First-principles data

[HSE06+D3] n-butane (C₄H₁₀): calculated E_g^dir = 8.526 eV
[GW (G₀W₀@PBE)] cubic CO₂ (Pa3̄, no. 205): calculated E_g^dir = 10.50 eV